Computed values

BaNiO3 (P63mc, no. 186), Pb on the Ni site, substitution level 1/6 | evGW0@r2SCAN | calculated largest gap near EF 3.524 eV | calculated occupied-unoccupied gap 3.524 eV
K2HgTe2 (Ibam, no. 72), Sb on the Te site, substitution level 1/12 | PBE0 | calculated largest gap near EF 1.581 eV | calculated occupied-unoccupied gap 1.581 eV | cell spin magnetic moment 1 Bohr magnetons | maximum local spin moment 0.507 Bohr magnetons
Ca2LaYAl4Si4 (C2/m, no. 12) | BEEF-vdW | average DOS within approximately ±0.4 eV of the Fermi level 0.424 states/eV per atom
Au2C3S3 (P-1, no. 2) | r2SCAN (remark: doubtful: it includes the strain energy of another functional's geometry) | formation enthalpy 0.07 eV atom⁻¹